Relaxed structures from a DFT study of interstitial O near the interface of amorphous Al2O3 on amorphous In3GaZn2O8

They can include metastable forms and reference structures, such as a clean host or a free molecule. Learned potentials proposed many of the starting structures, and made any amorphous part.

A periodic cell (Al52Ga10In30O159Zn20, charge -1, net moment 1 μB), relaxed in r2SCAN:
271
Lattice="11 0 0 0 11 0 0 0 26.1985" pbc="T T T"
O 7.54 9.515 0.215
O 0.32 10.08 0.186
In 8.205 3.53 0.425
In 2.564 3.778 0.648
O 5.565 7.263 0.703
Zn 3.559 0.344 0.756
Zn 6.928 0.254 0.802
O 5.972 3.158 1.129
O 9.242 5.162 1.06
Ga 5.745 5.365 1.053
In 3.456 7.49 1.101
O 1.291 7.75 1.148
In 9.381 9.11 1.055
O 3.871 5.255 1.416
In 0.084 6.042 1.389
Zn 0.047 2.434 1.59
O 9.18 2.238 1.708
O 3.254 9.691 1.744
O 3.288 2.038 1.909
Zn 1.315 9.718 1.941
O 1.045 3.99 2.252
O 5.856 0.109 2.438
O 9.438 7.513 2.411
O 0.859 0.806 2.549
O 8.856 10.511 2.575
Zn 8.47 5.739 2.743
In 5.334 2.123 2.789
O 6.53 5.639 2.775
O 3.919 7.284 3.167
Zn 4.14 5.203 3.42
Ga 10.331 0.104 3.491
Ga 2.336 1.546 3.467
Zn 8.877 2.727 3.535
O 0.569 6.524 3.611
O 0.253 9.454 3.64
In 4.285 9.464 3.567
O 7.164 1.974 3.941
O 9.448 4.5 4.031
Ga 10.197 7.752 4.121
O 4.718 3.531 4.198
O 6.149 8.931 4.231
In 7.272 10.704 4.154
O 3.539 0.374 4.278
In 0.655 4.449 4.302
Zn 2.307 7.134 4.298
O 10.04 1.494 4.611
In 6.433 6.897 4.588
O 2.667 5.297 4.819
O 1.767 2.587 4.88
O 8.551 7.136 5.02
O 2.949 8.724 5.237
Zn 1.187 9.506 5.386
In 6.317 2.88 5.632
O 8.832 10.159 5.601
O 6.867 4.996 5.686
O 10.852 8.109 5.906
Zn 4.316 0.499 6.045
O 6.347 0.497 5.988
In 8.975 4.978 6.08
In 3.139 3.902 6.2
O 0.133 4.858 6.3
O 5.167 6.926 6.277
In 9.173 1.042 6.488
Zn 1.175 1.611 6.528
O 4.508 2.376 6.604
O 8.133 2.947 6.755
In 8.883 8.407 6.873
O 1.163 10.675 6.874
Zn 0.399 6.578 7.066
In 3.898 8.251 7.133
Zn 5.884 5.479 7.326
O 10.611 2.036 7.511
O 4.31 10.293 7.601
O 2.124 2.852 7.744
O 9.374 6.419 7.665
O 1.796 7.764 7.875
O 7.18 8.736 8.037
In 6.444 10.754 8.004
O 4.181 4.717 8.062
Ga 0.935 9.475 8.223
O 8.375 0.55 8.397
In 4.005 2.533 8.695
O 10.181 9.144 8.792
O 5.967 1.717 8.904
In 7.804 2.774 8.87
O 6.844 4.814 8.915
In 0.381 3.028 9.124
O 4.395 8.03 9.248
Zn 8.648 5.596 9.27
O 9.452 3.854 9.742
Zn 2.275 7.507 9.826
O 1.808 9.641 9.85
In 3.95 10.093 9.858
O 3.26 1.05 9.954
In 4.815 5.199 10.039
In 6.575 8.183 9.989
In 9.28 0.077 10.189
O 6.07 10.241 10.199
O 10.876 1.332 10.374
O 1.826 3.765 10.411
O 8.513 7.197 10.424
Ga 10.162 8.056 10.353
O 0.527 6.903 10.63
Zn 1.521 0.444 10.673
O 4.627 3.239 10.702
Zn 5.963 1.595 10.907
O 7.971 1.671 10.895
O 3.2 6.307 11.039
O 6.028 6.445 11.16
O 9.868 9.522 11.524
Ga 3.008 2.801 11.585
In 9.235 2.926 11.943
In 1.415 5.328 11.879
O 3.727 9.498 11.989
Zn 7.9 6.376 12.16
O 2.13 1.331 12.304
In 4.501 7.437 12.295
O 10.849 3.995 12.495
O 6.279 8.558 12.583
O 5.288 1.212 12.663
O 8.006 4.548 12.675
Zn 5.502 10.321 12.726
O 2.944 4.142 12.846
O 10.072 1.404 13.337
Ga 9.928 8.983 13.315
O 8.71 7.58 13.48
Ga 0.893 1.456 13.626
In 2.474 9.424 13.647
O 0.619 8.378 13.763
O 0.908 5.694 14.014
O 3.419 7.502 13.994
Ga 5.885 1.986 14.197
O 5.649 3.832 14.228
Al 0.029 4.216 14.227
O 7.712 2.372 14.338
Al 7.437 4.168 14.293
Zn 3.829 4.425 14.433
In 7.121 8.483 14.548
O 6.267 10.405 14.608
O 1.381 10.948 14.553
O 1.08 2.9 14.738
O 9.39 9.931 14.816
Al 0.725 7.088 14.991
In 9.181 1.135 15.26
O 9.598 4.438 15.269
O 7.305 5.632 15.368
O 3.101 9.366 15.717
Al 3.669 7.61 15.845
O 5.259 1.528 15.95
O 4.071 5.744 15.918
O 10.182 7.235 15.897
O 5.616 7.673 15.882
Al 8.938 5.949 16.094
Al 6.141 0.004 16.227
O 1.942 6.876 16.215
O 3.074 3.498 16.345
Al 9.737 8.961 16.304
Al 1.86 10.516 16.251
Al 5.795 5.782 16.445
Al 1.343 2.611 16.533
O 10.587 1.998 16.648
O 8.055 8.439 16.601
O 7.817 0.318 16.696
Al 2.413 5.185 16.706
O 2.198 1.108 16.867
O 0.304 9.699 16.859
O 0.717 4.335 16.979
Al 4.55 2.772 17.052
Al 9.882 3.635 17.136
O 8.284 2.814 17.208
O 5.742 4.108 17.216
O 5.487 9.822 17.375
Al 6.521 8.228 17.485
O 8.856 5.153 17.67
O 6.514 6.467 17.922
O 3.837 7.745 17.856
Al 7.894 1.306 18.175
Al 7.269 3.96 18.181
O 2.574 10.226 18.249
Al 4.068 9.386 18.355
O 2.554 5.298 18.456
O 4.155 1.906 18.584
Al 0.78 9.598 18.599
O 1.417 2.588 18.717
Al 2.47 1.094 18.762
O 6.47 0.105 18.927
Al 2.662 6.969 18.929
O 6.766 2.41 18.962
O 10.156 3.5 19.041
Al 1.084 4.375 19.052
O 1.263 7.991 19.103
O 10.086 9.109 19.184
O 9.245 0.909 19.261
O 6.741 8.471 19.258
O 0.682 0.227 19.366
Al 10.801 1.877 19.409
O 0.029 5.766 19.407
Al 7.142 6.711 19.616
Al 5.41 1.803 19.849
O 7.416 4.773 19.835
Al 9.373 5.063 19.767
O 8.867 6.828 19.94
Al 10.588 7.451 19.85
O 4.454 9.38 20.149
Al 9.436 10.399 20.185
Al 6.341 9.877 20.306
O 3.356 6.806 20.54
O 2.81 0.856 20.616
O 1.801 4.306 20.869
O 5.88 6.433 20.893
O 7.943 10.233 21.041
O 5.537 0.516 21.148
Al 1.063 0.229 21.216
O 0.346 1.922 21.162
O 5.762 2.968 21.198
Al 4.751 7.784 21.293
Al 6.087 4.72 21.381
Al 3.674 10.518 21.407
O 9.739 4.681 21.519
O 2.003 9.708 21.507
Al 2.858 5.518 21.635
O 0.053 7.451 21.571
O 10.457 10.471 21.605
Al 1.293 3.072 22.027
O 6.098 8.862 21.953
O 4.277 4.705 22.308
Al 6.436 1.722 22.361
Al 10.997 5.77 22.414
Al 1.612 8.133 22.36
O 3.573 8.194 22.612
Al 7.523 9.628 22.632
O 8.109 2.349 22.708
O 1.758 6.294 22.772
Al 8.79 4.171 22.935
O 7.137 4.916 22.877
O 2.687 2.478 23.037
O 3.955 10.946 23.195
O 0.5 4.022 23.258
Al 10.481 10.107 23.311
O 0.976 0.42 23.413
O 8.97 8.991 23.424
O 6.884 0.114 23.471
Al 4.082 3.45 23.535
O 9.723 5.923 23.69
Al 2.607 0.877 23.811
O 5.508 2.4 23.752
O 0.674 8.815 23.833
Al 4.075 7.889 24.236
Al 8.584 1.636 24.274
Al 6.538 5.813 24.286
O 4.963 6.436 24.27
Al 9.221 7.453 24.346
Al 5.332 10.795 24.316
O 9.804 0.38 24.52
O 9.299 3.408 24.613
O 7.52 7.211 24.806
O 5.301 9.111 24.817
Al 0.053 3.844 24.928
Al 0.512 0.608 25.315
O 3.975 3.411 25.332
O 2.746 8.059 25.357
O 2.341 0.606 25.501
O 7.429 1.789 25.635
Al 5.613 2.524 25.612
Al 0.953 8.425 25.593
O 6.638 4.73 25.675
O 5.144 0.726 25.829
O 0.439 2.33 25.836
O 10.211 7.761 25.78
Al 6.494 8.258 25.816
O 0.991 4.955 25.935

A periodic cell (Al52Ga10In30O159Zn20, charge -1, net moment 1 μB), relaxed in r2SCAN:
271
Lattice="11 0 0 0 11 0 0 0 26.1985" pbc="T T T"
O 0.42 10.135 0.212
In 8.343 3.503 0.305
O 7.535 9.427 0.258
In 2.596 3.715 0.557
O 5.594 7.106 0.605
Zn 3.601 0.349 0.736
Zn 6.87 0.17 0.808
Ga 5.767 5.215 1.031
O 9.305 5.178 1.022
O 5.993 3.165 1.111
In 3.512 7.433 1.087
In 9.396 9.143 1.127
O 1.359 7.761 1.183
O 3.884 5.184 1.392
In 0.158 6.041 1.446
Zn 0.073 2.492 1.564
O 9.21 2.266 1.709
O 3.305 9.688 1.714
O 3.316 2.043 1.89
Zn 1.368 9.748 1.957
O 1.083 4.006 2.274
O 9.433 7.512 2.445
O 5.839 0.098 2.451
O 0.875 0.847 2.546
O 8.857 10.555 2.588
Zn 8.48 5.725 2.687
In 5.361 2.128 2.765
O 6.55 5.601 2.752
O 3.959 7.255 3.153
Zn 4.115 5.159 3.391
Ga 10.354 0.149 3.477
Ga 2.357 1.579 3.455
Zn 8.87 2.745 3.52
O 0.581 6.532 3.635
O 0.252 9.481 3.626
In 4.3 9.475 3.551
O 7.171 1.966 3.942
O 9.445 4.515 4.026
Ga 10.192 7.748 4.137
O 4.715 3.506 4.184
O 6.162 8.919 4.207
In 7.271 10.703 4.165
O 3.523 0.373 4.274
In 0.651 4.441 4.312
Zn 2.338 7.128 4.283
O 10.042 1.518 4.616
In 6.416 6.876 4.56
O 2.674 5.293 4.82
O 1.778 2.592 4.888
O 8.537 7.132 5.042
O 2.958 8.727 5.21
Zn 1.193 9.511 5.361
In 6.304 2.881 5.621
O 8.819 10.169 5.607
O 6.841 4.996 5.691
O 10.848 8.122 5.905
Zn 4.285 0.523 6.043
O 6.316 0.499 5.981
In 8.957 5.001 6.066
In 3.125 3.911 6.217
O 0.12 4.856 6.306
O 5.155 6.938 6.269
In 9.157 1.054 6.479
Zn 1.172 1.599 6.512
O 4.505 2.397 6.62
O 8.12 2.957 6.756
In 8.871 8.41 6.859
O 1.188 10.665 6.861
Zn 0.389 6.58 7.063
In 3.888 8.272 7.12
Zn 5.85 5.487 7.325
O 10.615 1.985 7.522
O 4.278 10.319 7.613
O 2.111 2.84 7.742
O 9.367 6.427 7.669
O 1.786 7.768 7.865
O 7.15 8.74 7.987
In 6.415 10.765 7.996
O 4.16 4.732 8.092
Ga 0.925 9.476 8.21
O 8.343 0.558 8.384
In 3.98 2.555 8.715
O 10.17 9.156 8.792
O 5.928 1.715 8.925
In 7.761 2.773 8.86
O 6.815 4.838 8.93
In 0.362 3.014 9.117
O 4.359 8.043 9.238
Zn 8.64 5.593 9.266
O 9.425 3.84 9.709
Zn 2.286 7.503 9.81
O 1.802 9.659 9.836
In 6.553 8.169 9.911
In 3.941 10.121 9.875
O 3.236 1.092 10.026
In 4.829 5.206 10.073
In 9.244 0.064 10.172
O 6.065 10.211 10.177
Ga 10.155 8.051 10.344
O 10.828 1.335 10.392
O 1.83 3.735 10.386
O 8.499 7.2 10.417
O 0.53 6.904 10.608
Zn 1.469 0.426 10.682
O 4.621 3.251 10.731
Zn 5.938 1.636 10.943
O 7.931 1.655 10.882
O 3.204 6.31 11.056
O 6.01 6.525 11.176
O 9.839 9.516 11.519
Ga 2.979 2.733 11.572
In 1.423 5.305 11.841
In 9.204 2.918 11.892
O 3.7 9.543 12.001
Zn 7.868 6.375 12.157
O 2.051 1.292 12.335
In 4.472 7.495 12.309
O 10.826 3.991 12.404
O 7.902 4.509 12.575
O 5.266 1.244 12.708
O 6.196 8.626 12.727
O 2.879 4.073 12.841
Zn 5.477 10.379 12.853
Ga 9.881 8.977 13.308
O 9.955 1.393 13.352
O 8.651 7.586 13.49
Ga 0.776 1.43 13.62
In 2.411 9.465 13.626
O 0.582 8.374 13.708
O 0.882 5.662 13.998
O 3.345 7.519 13.985
Al 10.93 4.218 14.133
Ga 5.869 2.01 14.256
O 5.642 3.866 14.25
Al 7.487 4.199 14.27
Zn 3.808 4.445 14.379
O 7.673 2.407 14.474
In 7.115 8.578 14.605
O 1.269 10.935 14.571
O 0.902 2.886 14.735
O 6.39 10.558 14.741
O 9.367 9.918 14.841
Al 0.718 7.089 14.929
O 9.405 4.512 14.963
In 9.064 1.074 15.314
O 7.241 5.678 15.34
O 3.029 9.379 15.688
O 10.173 7.249 15.836
Al 3.608 7.632 15.831
O 4.003 5.764 15.884
Al 8.939 5.956 15.919
O 5.591 7.66 15.897
O 5.213 1.578 15.981
O 1.883 6.893 16.207
O 2.96 3.528 16.268
Al 9.735 8.947 16.321
Al 1.79 10.513 16.26
Al 6.167 0.109 16.416
Al 5.727 5.843 16.362
Al 1.172 2.652 16.503
O 8.047 8.459 16.627
O 10.36 2.098 16.7
Al 2.328 5.198 16.681
O 1.984 1.135 16.872
O 0.262 9.699 16.935
O 7.816 0.46 16.958
Al 4.483 2.884 16.968
O 0.611 4.335 17.052
O 5.678 4.194 17.232
O 5.446 9.781 17.325
Al 9.711 3.576 17.442
O 8.862 5.179 17.504
Al 6.492 8.257 17.469
O 7.989 2.917 17.815
O 3.832 7.744 17.845
O 6.585 6.412 17.943
Al 7.227 4.489 18.099
O 2.569 10.243 18.184
Al 4.069 9.4 18.333
O 4.08 2.054 18.443
O 2.519 5.305 18.435
Al 7.794 1.352 18.625
Al 2.461 1.117 18.698
Al 0.82 9.606 18.666
O 1.37 2.581 18.797
Al 2.698 6.959 18.937
O 6.22 0.503 19.04
Al 1.079 4.379 19.077
O 10.137 3.5 19.231
O 1.312 7.985 19.153
O 6.776 8.552 19.227
O 9.375 0.815 19.309
O 10.149 9.075 19.279
O 0.803 0.209 19.548
Al 10.848 1.853 19.539
O 0.003 5.738 19.509
Al 7.192 6.833 19.675
Al 4.944 1.538 19.925
O 7.455 4.811 19.858
Al 10.652 7.436 19.927
Al 9.387 5.044 20.039
O 8.899 6.835 20.069
O 4.483 9.369 20.139
Al 6.322 10.018 20.263
Al 9.462 10.332 20.256
O 3.283 0.864 20.401
O 7.644 2.072 20.435
O 3.419 6.789 20.53
O 5.637 2.963 20.851
O 1.847 4.312 20.875
O 5.904 6.444 20.861
O 7.939 10.189 21.036
O 0.42 1.914 21.272
Al 6.066 4.705 21.272
Al 4.788 7.795 21.279
Al 0.94 0.201 21.448
O 5.556 0.412 21.381
Al 3.764 10.489 21.49
Al 2.937 5.504 21.627
O 0.155 7.444 21.631
O 2.049 9.825 21.557
O 10.393 10.418 21.736
O 9.752 4.695 21.754
Al 6.626 1.814 21.984
O 6.127 8.8 21.956
Al 1.39 3.094 22.068
O 4.354 4.627 22.228
Al 1.698 8.161 22.402
Al 0.158 5.777 22.549
O 3.614 8.281 22.584
Al 7.576 9.467 22.612
O 7.149 4.768 22.778
O 1.924 6.33 22.788
O 8.203 2.143 22.867
O 2.793 2.38 22.93
Al 8.73 3.869 22.951
O 0.705 4.069 23.302
O 3.943 10.885 23.3
O 0.99 0.432 23.441
Al 4.202 3.333 23.428
O 9.022 8.836 23.422
Al 10.476 9.982 23.431
O 5.662 2.327 23.562
O 7.086 10.849 23.678
Al 2.633 0.875 23.869
O 0.766 8.813 23.881
O 10.228 6.029 24.008
O 5.051 6.443 24.08
Al 6.574 5.709 24.203
Al 4.124 7.87 24.206
Al 8.307 1.074 24.267
Al 5.396 10.747 24.306
Al 9.319 7.396 24.473
O 9.812 0.232 24.606
O 9.31 3.687 24.617
O 7.6 7.063 24.807
O 5.346 9.056 24.832
Al 0.018 4.139 24.906
O 4.054 3.346 25.213
Al 0.495 0.701 25.354
O 2.807 8.023 25.353
Al 5.721 2.561 25.53
O 6.603 4.554 25.543
O 2.328 0.77 25.559
O 7.467 1.716 25.675
Al 1.02 8.451 25.654
O 5.182 0.733 25.783
O 0.372 2.457 25.794
Al 6.545 8.152 25.787
O 10.242 7.886 25.881
O 1.114 5.032 25.986

A periodic cell (Al52Ga10In30O159Zn20), relaxed in r2SCAN:
271
Lattice="11 0 0 0 11 0 0 0 26.1985" pbc="T T T"
O 7.538 9.509 0.234
O 0.312 10.089 0.2
In 8.212 3.533 0.428
In 2.554 3.771 0.661
O 5.544 7.224 0.671
Zn 6.938 0.261 0.821
Zn 3.57 0.35 0.768
O 9.226 5.185 1.029
Ga 5.731 5.325 1.062
In 3.453 7.482 1.103
In 9.383 9.115 1.078
O 5.976 3.187 1.156
O 1.297 7.754 1.152
O 3.857 5.245 1.425
In 0.083 6.045 1.414
Zn 0.041 2.424 1.619
O 9.173 2.24 1.713
O 3.259 9.691 1.743
O 3.286 2.041 1.914
Zn 1.322 9.726 1.956
O 1.034 3.983 2.264
O 5.854 0.114 2.44
O 9.444 7.504 2.412
O 0.858 0.797 2.563
O 8.852 10.52 2.581
Zn 8.464 5.736 2.736
In 5.328 2.124 2.802
O 6.527 5.645 2.77
O 3.917 7.28 3.167
Zn 4.129 5.205 3.43
Ga 10.324 0.096 3.515
Ga 2.337 1.542 3.474
Zn 8.87 2.728 3.542
O 0.569 6.517 3.613
O 0.247 9.446 3.643
In 4.283 9.461 3.57
O 7.159 1.973 3.947
O 9.443 4.504 4.023
Ga 10.197 7.743 4.126
O 4.712 3.536 4.208
O 6.15 8.927 4.223
In 7.267 10.701 4.158
O 3.55 0.377 4.278
In 0.651 4.441 4.314
Zn 2.306 7.131 4.303
O 10.04 1.503 4.614
In 6.429 6.895 4.59
O 2.657 5.295 4.829
O 1.769 2.582 4.885
O 8.55 7.133 5.019
O 2.949 8.725 5.235
Zn 1.183 9.498 5.388
In 6.318 2.882 5.636
O 8.848 10.159 5.585
O 6.864 4.997 5.689
O 10.857 8.097 5.907
Zn 4.32 0.493 6.05
O 6.353 0.488 5.995
In 8.971 4.982 6.076
In 3.145 3.89 6.195
O 0.122 4.846 6.308
O 5.156 6.919 6.274
In 9.165 1.039 6.487
Zn 1.177 1.596 6.523
O 4.517 2.369 6.609
O 8.132 2.947 6.759
In 8.89 8.406 6.862
O 1.173 10.664 6.877
Zn 0.399 6.566 7.073
In 3.891 8.249 7.131
Zn 5.874 5.474 7.325
O 10.613 2.013 7.508
O 4.307 10.292 7.613
O 2.127 2.838 7.738
O 9.372 6.418 7.666
O 1.793 7.754 7.878
O 7.172 8.727 8
In 6.442 10.748 8.008
O 4.178 4.708 8.069
Ga 0.935 9.464 8.223
O 8.372 0.542 8.4
In 4.005 2.529 8.694
O 10.181 9.138 8.794
O 5.959 1.701 8.918
In 7.792 2.764 8.865
O 6.837 4.812 8.92
In 0.381 3.016 9.106
O 4.383 8.016 9.243
Zn 8.646 5.587 9.263
O 9.448 3.844 9.736
Zn 2.279 7.492 9.826
O 1.815 9.636 9.847
In 6.566 8.15 9.93
In 3.955 10.095 9.864
O 3.257 1.063 9.983
In 4.816 5.196 10.043
In 9.27 0.065 10.197
O 6.079 10.198 10.203
Ga 10.16 8.038 10.344
O 10.862 1.331 10.377
O 1.817 3.737 10.407
O 8.506 7.185 10.423
O 0.529 6.889 10.628
Zn 1.502 0.427 10.663
O 4.631 3.238 10.709
Zn 5.961 1.629 10.923
O 7.962 1.668 10.895
O 3.202 6.293 11.053
O 6.022 6.463 11.16
O 9.852 9.496 11.526
Ga 3.002 2.748 11.557
In 9.243 2.942 11.891
In 1.422 5.303 11.869
O 3.739 9.499 11.989
Zn 7.878 6.374 12.156
O 2.127 1.28 12.311
In 4.495 7.442 12.3
O 10.826 4.021 12.495
O 5.303 1.199 12.675
O 7.977 4.533 12.662
O 6.261 8.548 12.656
Zn 5.531 10.319 12.729
O 2.906 4.073 12.837
O 10.059 1.384 13.285
Ga 9.931 8.936 13.304
O 8.705 7.539 13.513
Ga 0.877 1.431 13.605
In 2.47 9.442 13.629
O 0.635 8.354 13.72
O 0.95 5.652 14.046
O 3.401 7.508 13.997
Ga 5.904 1.939 14.223
Al 0.01 4.207 14.225
O 5.629 3.797 14.258
Al 7.412 4.152 14.276
O 7.716 2.38 14.412
Zn 3.794 4.378 14.411
In 7.136 8.519 14.565
O 6.355 10.469 14.646
O 1.329 10.923 14.557
O 1.001 2.856 14.751
O 9.406 9.905 14.81
Al 0.768 7.086 14.962
In 9.202 1.085 15.19
O 9.583 4.434 15.268
O 7.3 5.596 15.382
O 3.076 9.361 15.707
Al 3.65 7.61 15.84
O 4.038 5.733 15.888
O 10.219 7.257 15.855
O 5.634 7.615 15.89
O 5.274 1.521 15.972
Al 8.97 5.988 15.999
O 1.935 6.889 16.237
Al 1.834 10.5 16.247
Al 6.191 0.018 16.299
O 3.038 3.494 16.305
Al 9.763 8.956 16.306
Al 5.751 5.794 16.381
Al 1.274 2.618 16.534
O 8.075 8.421 16.611
O 7.884 0.414 16.724
O 10.456 2.046 16.689
Al 2.391 5.184 16.696
O 2.096 1.104 16.866
O 0.292 9.717 16.918
Al 4.548 2.811 16.991
O 0.696 4.336 17.002
Al 9.834 3.679 17.203
O 5.723 4.135 17.242
O 5.491 9.755 17.311
Al 6.522 8.209 17.468
O 8.141 2.967 17.575
O 8.923 5.264 17.619
O 6.588 6.371 17.94
O 3.861 7.725 17.857
Al 7.288 4.446 18.078
Al 8.025 1.347 18.223
O 2.605 10.235 18.229
Al 4.098 9.381 18.321
O 4.162 1.97 18.484
O 2.554 5.302 18.45
Al 2.498 1.099 18.713
O 1.44 2.596 18.739
Al 0.823 9.631 18.657
O 6.57 0.174 18.911
Al 2.678 6.97 18.934
O 10.209 3.533 19.095
Al 1.091 4.392 19.062
O 1.299 8.015 19.148
O 6.758 8.489 19.237
O 10.125 9.131 19.249
O 9.35 0.914 19.307
O 6.659 1.596 19.392
O 0.805 0.247 19.499
Al 10.878 1.898 19.463
O 0.048 5.79 19.456
Al 7.17 6.768 19.677
O 7.447 4.729 19.85
Al 9.417 5.057 19.865
Al 10.619 7.471 19.89
O 8.885 6.824 20.005
Al 4.915 1.742 20.088
O 4.48 9.372 20.135
Al 9.426 10.396 20.229
Al 6.34 9.908 20.323
O 3.222 0.968 20.486
O 3.371 6.812 20.55
O 1.822 4.328 20.889
O 5.881 6.428 20.878
O 7.935 10.225 21.065
O 0.41 1.949 21.217
O 5.691 2.968 21.16
O 5.531 0.426 21.265
Al 4.756 7.791 21.292
Al 0.947 0.241 21.404
Al 6.048 4.717 21.396
O 2.037 9.839 21.524
Al 3.746 10.519 21.454
O 9.781 4.677 21.582
O 0.072 7.495 21.612
Al 2.864 5.546 21.659
O 10.389 10.466 21.689
O 6.114 8.829 21.956
Al 1.323 3.126 22.077
Al 6.453 1.712 22.324
O 4.28 4.71 22.316
Al 1.633 8.194 22.378
Al 0.025 5.804 22.479
O 3.571 8.279 22.593
O 8.109 2.352 22.688
Al 7.509 9.617 22.66
O 1.787 6.348 22.795
O 7.129 4.918 22.863
O 2.717 2.469 23.022
Al 8.779 4.17 22.96
O 0.562 4.075 23.311
O 3.955 10.956 23.257
O 0.982 0.46 23.395
Al 10.415 10.063 23.388
O 6.933 0.121 23.514
Al 4.098 3.448 23.543
O 8.939 8.957 23.467
O 5.529 2.401 23.731
O 9.727 5.923 23.726
Al 2.613 0.891 23.851
O 0.69 8.856 23.852
O 4.962 6.484 24.182
Al 4.082 7.941 24.226
Al 8.55 1.611 24.265
Al 6.51 5.808 24.28
Al 9.196 7.427 24.403
Al 5.357 10.834 24.351
O 9.8 0.377 24.538
O 9.302 3.398 24.599
O 5.324 9.135 24.823
O 7.507 7.173 24.852
Al 0.043 3.862 24.959
Al 0.499 0.621 25.346
O 3.972 3.412 25.329
O 2.755 8.082 25.352
O 2.319 0.616 25.528
O 7.43 1.803 25.645
Al 5.636 2.577 25.614
O 6.575 4.666 25.625
Al 0.963 8.438 25.614
O 5.149 0.768 25.849
O 10.219 7.778 25.79
Al 6.489 8.254 25.837
O 0.426 2.342 25.853
O 0.988 4.968 25.962
